YSe2 (C2/m, no. 12), at the lattice parameters of ScSe2
functional: MVS
computed band gap: 0.00 eV